Simulation summary

compound	system	method	remark	energy above the average of the two neighbouring charge states (positive values indicate a form that is never stable) [eV]
low-density amorphous InGaZnO4 (5.24 g/cm³)	O vacancy (charge +1; the missing O was bonded to 2 Ga and 1 Zn; nearest metals Zn at 1.8 Å, Ga at 1.8 Å, Ga at 2.8 Å, Ga at 3.7 Å and In at 3.9 Å)	hybrid DFT (HSE06)	not checked against measurements; a learned potential made the glass	0.95